Computed values

When CoFeP in P4/nmm is calculated with DFT (PBE), the density is 7.25 g/cm^3, the signed distance to the hull of all other phases (positive above) is 59 meV atom⁻¹, the atomization energy per atom is 4.97 eV/atom and the DOS at the Fermi level is 0.24 per eV per atom.
When Ni2Li3Si2 in R-3m (non-spin-polarized) is calculated with DFT (r2SCAN), the density is 3.48 g/cm^3, the atomization energy per atom is 3.72 eV/atom and the DOS at the Fermi level is 0.284 per eV per atom.
We ran r2SCAN+U on MoNiLi2O4 in C2/c and found that its density is 5.12 g/cm^3 and its signed distance to the hull of all other phases (positive above) is 55 meV atom⁻¹.
When YHfNbO6 in Pc is calculated with DFT (r2SCAN), the density is 6.93 g/cm^3 and the atomization energy per atom is 7.29 eV/atom.
We ran r2SCAN+D4 on C4H10TeS2Br4 in P1 and found that its density is 2.80 g/cm^3 and its signed distance to the hull of all other phases (positive above) is 18 meV atom⁻¹.
We ran r2SCAN+rVV10 on TaPaRb2Se6 in R3m (non-spin-polarized) and found that its density is 5.94 g/cm^3 and its atomization energy per atom is 4.56 eV/atom.
We ran DFT (r2SCAN) on K4Ti2Ta2O11 in R-3m and found that its density is 4.77 g/cm^3, its signed distance to the hull of all other phases (positive above) is 45 meV atom⁻¹ and its atomization energy per atom is 6.03 eV/atom.
When KCuThS3 in Cmcm is calculated with DFT (r2SCAN), the density is 4.75 g/cm^3, the signed distance to the hull of all other phases (positive above) is -28 meV atom⁻¹ and the atomization energy per atom is 4.94 eV/atom.
We ran DFT (PBE) on V2Fe7Al3 in I4/mmm and found that its density is 6.89 g/cm^3, its signed distance to the hull of all other phases (positive above) is 25 meV atom⁻¹, its atomization energy per atom is 4.95 eV/atom and its DOS at the Fermi level is 0.57 per eV per atom.
When Cs2Ba9Se9 in I4/mmm is calculated with DFT (r2SCAN), the density is 4.30 g/cm^3, the signed distance to the hull of all other phases (positive above) is 33 meV atom⁻¹, the atomization energy per atom is 4.24 eV/atom and the DOS at the Fermi level is 0.26 per eV per atom.
We ran DFT (r2SCAN) on Cs2BaGe4 in P3m1 and found that its density is 3.24 g/cm^3, its signed distance to the hull of all other phases (positive above) is 185 meV atom⁻¹ and its atomization energy per atom is 2.97 eV/atom.
We ran DFT (PBE) on NbErBa2O6 in I4/m and found that its density is 6.90 g/cm^3 and its signed distance to the hull of all other phases (positive above) is -44 meV atom⁻¹.